Computed values

## ZnNbPt₂ in P4/mmm, #123
HSE06 results
elastic constant C33: 289.7 GPa
elastic constant C44: 123.9 GPa
Poisson's ratio (Hill average): 0.294
longitudinal speed of sound in a polycrystal: 4.818 km/s
transverse speed of sound in a polycrystal: 2.604 km/s
elastic Debye temperature: 349.9 K

## KLiO in P4/nmm, #129
PBEsol results
elastic constant C33: 36.58 GPa
elastic constant C44: 27.41 GPa
Poisson's ratio (Hill average): 0.227
longitudinal speed of sound in a polycrystal: 5.316 km/s
transverse speed of sound in a polycrystal: 3.159 km/s
elastic Debye temperature: 444.7 K

## TiWCN in I4₁md, #109
PBEsol results
elastic constant C33: 579.2 GPa
elastic constant C44: 118.7 GPa
Poisson's ratio (Hill average): 0.273
longitudinal speed of sound in a polycrystal: 7.190 km/s
transverse speed of sound in a polycrystal: 4.018 km/s
elastic Debye temperature: 621.8 K

## NbAuB in P-62m, #189
PBEsol results
elastic constant C33: 301.4 GPa
elastic constant C44: 128.9 GPa
Poisson's ratio (Hill average): 0.327
longitudinal speed of sound in a polycrystal: 5.402 km/s
transverse speed of sound in a polycrystal: 2.742 km/s
elastic Debye temperature: 386.8 K

## HfPdTe₄ in P-3m1, #164
PBEsol results
elastic constant C33: 47.65 GPa
elastic constant C44: 20.40 GPa
resistivity times mean free path, ρλ (mean over directions): 34.53 10⁻¹⁶ Ω m²
resistivity times mean free path, ρλ (in the basal plane): 28.39 10⁻¹⁶ Ω m²
resistivity times mean free path, ρλ (along c): 60.88 10⁻¹⁶ Ω m²
Poisson's ratio (Hill average): 0.250

## W₂GeSi₃ in P4/nmm, #129
PBEsol results
elastic constant C33: 505.0 GPa
elastic constant C44: 196.3 GPa
Poisson's ratio (Hill average): 0.173
longitudinal speed of sound in a polycrystal: 6.664 km/s
transverse speed of sound in a polycrystal: 4.190 km/s
elastic Debye temperature: 573.3 K

## VNb₂W₃ in P4/mmm, #123
PBEsol results
elastic constant C33: 402.9 GPa
elastic constant C44: 54.10 GPa
Poisson's ratio (Hill average): 0.369
longitudinal speed of sound in a polycrystal: 5.010 km/s
transverse speed of sound in a polycrystal: 2.282 km/s
elastic Debye temperature: 305.7 K

## CaHfCu4Al2 in P-6m2
PBEsol results
elastic constant C33: 104.8 GPa
elastic constant C44: 42.03 GPa
Poisson's ratio (Hill average): 0.260
longitudinal speed of sound in a polycrystal: 4.750 km/s
transverse speed of sound in a polycrystal: 2.707 km/s
elastic Debye temperature: 354.4 K

## Ni6HfAl in P-6m2
PBEsol results
elastic constant C33: 347.4 GPa
elastic constant C44: 60.36 GPa
Poisson's ratio (Hill average): 0.340
longitudinal speed of sound in a polycrystal: 5.472 km/s
transverse speed of sound in a polycrystal: 2.692 km/s
elastic Debye temperature: 395.8 K

## Sr2Ag2SeTeF2 in P4mm
AM05 results
elastic constant C33: 69.40 GPa
elastic constant C44: 32.80 GPa
Poisson's ratio (Hill average): 0.299
longitudinal speed of sound in a polycrystal: 3.925 km/s
transverse speed of sound in a polycrystal: 2.103 km/s
elastic Debye temperature: 254.3 K

## Sn₂S₂SeTe in P3m1, #156
rVV10 results
elastic constant C33: 32.98 GPa
elastic constant C44: 7.78 GPa
Poisson's ratio (Hill average): 0.320

## ZrTi3F8 in R3m
rVV10 results
elastic constant C33: 46.81 GPa
elastic constant C44: 11.25 GPa
highest zone-centre vibration of the computed cell: 515.7 cm⁻¹
energy of mixing from TiF2 and ZrF2 in the R3m structure: 11.50 meV/atom
Poisson's ratio (Hill average): 0.240

## WV₂TaC₄ in R3m, #160
PBEsol results
elastic constant C33: 563.6 GPa
elastic constant C44: 239.8 GPa
Poisson's ratio (Hill average): 0.241
longitudinal speed of sound in a polycrystal: 7.452 km/s
transverse speed of sound in a polycrystal: 4.354 km/s
elastic Debye temperature: 673.9 K

## HfZr₄VN₆ in P3m1, #156
PBEsol results
remark: not the ground state; doubtful
elastic constant C33: 443.1 GPa
elastic constant C44: 203.4 GPa
Poisson's ratio (Hill average): 0.257
longitudinal speed of sound in a polycrystal: 7.636 km/s
transverse speed of sound in a polycrystal: 4.367 km/s
elastic Debye temperature: 646.3 K

## Pd₂Ni₂GeSi in P4mm, #99
PBEsol results
elastic constant C33: 338.0 GPa
elastic constant C44: 70.97 GPa
Drude plasma energy (mean over directions): 3.468 eV
Drude plasma energy (in the basal plane): 3.536 eV
Drude plasma energy (along c): 3.328 eV
resistivity times mean free path, ρλ (mean over directions): 26.45 10⁻¹⁶ Ω m²

## LaRh₃Al₂ in P6/mmm, #191
PBEsol results
elastic constant C33: 264.3 GPa
elastic constant C44: 71.40 GPa
Drude plasma energy (mean over directions): 5.349 eV
Drude plasma energy (in the basal plane): 3.564 eV
Drude plasma energy (along c): 7.774 eV
resistivity times mean free path, ρλ (mean over directions): 10.88 10⁻¹⁶ Ω m²